Calculations on CoSi<sub>2</sub> (fluorite, C1), Σ11 (113)[1-10] symmetric tilt GB, Al on Si site (substituting on the most compressed Si site, one solute atom per 0.94 nm²) with r2SCAN (remark: not checked against measurements) yield an E<sub>seg</sub> relative to a substitutional site in bulk CoSi<sub>2</sub> (negative if bound) of -0.09 eV.